At the DFT-r2SCAN level, Ba$_{2}$Pd$_{17}$ [R$\bar{3}$m] shows a magnetization M of 0.0 μ_B/atom.

According to DFT-r2SCAN, PdCu$_{4}$(0 0 1) [P4$_{2}$/m] has a surface energy of 1.7 J/m2.

At the r²SCAN+U level, MnGeO$_{4}$ [I4$_{1}$md] shows a shear elastic modulus of 141 GPa and an elastic modulus of 356 GPa.

At the DFT-r2SCAN level, a neutral Al vacancy in Sr3Al3N5 [P-1] (Al-rich) shows a ΔE$_{f}$ of 7.4 eV.

According to r²SCAN+rVV10, Ta4Ga2N [Pbam] has a density of 13.60 g/cm3, an energy above the convex hull of competing phases of 117 meV atom⁻¹, an energy of cohesion of 6.89 eV per atom and a DOS(E$_{F}$) of 0.32 per eV per atom.

According to DFT-r2SCAN, Mn$_{3}$Co$_{4}$Ga [I4/mmm] has an E$_{form}$ of the lowest-energy stoichiometric antisite pair of -0.44 eV.

At the DFT-r2SCAN level, MoTc2B [Cmcm] shows an enthalpy of formation of -0.3 eV per atom.

At the derived from HSE06, and from the study of doping limits (r²SCAN, against HSE06's band edges) level, CuHg$_{2}$InSe$_{4}$ [Cm] shows a width of the Fermi-level window between the doping limits of 0.29 eV.

According to DFT-r2SCAN, BaCu$_{9}$Si$_{4}$(0 0 1) [I4/mcm] (remark: on (001), C next to Cu, O to Ba, Cu and Si) has an E$_{ads}$(dissociated CO$_{2}$, adjacent fragments, r2SCAN) of -1.10 eV.

According to DFT-r2SCAN, CsSrP(1 0 0) [Pnma] has a surface energy of 0.4 J/m2.

According to DFT-r2SCAN, Zr4Cu2N [Fd-3m] (remark: the magnetic order is undecided) has a magnetization M of 0.2 μ_B/atom.

At the r²SCAN+rVV10 level, ordered Cd$_{0.75}$Zn$_{0.25}$S [P$\bar{4}$3m] shows a density of 4.69 g/cm3 and an energy of cohesion of 3.07 eV per atom.